Calculated properties

Compound  Space group  System  Theory  Result
K3LiI4  Pm-3m, No. 221  -  PBE  hole mass (harmonic mean over directions) 1.024 m_e; shear modulus (Hill average) 6.27 GPa; Young's modulus (Hill average) 15.99 GPa; highest zone-centre vibration of the computed cell 116.7 cm⁻¹; Poisson's ratio (Hill average) 0.274; longitudinal speed of sound in a polycrystal 2.555 km/s
hexagonal lanthanum oxysulphide  P-3m1, No. 164  ε_biax = +2.4% in the (0001) plane, all other strains zero  PBE+D3(BJ)  hole mass (harmonic mean over directions) 1.843 m_e; energy relative to the unstrained cell 16.22 meV/atom; mean in-plane stress, positive in tension 5.122 GPa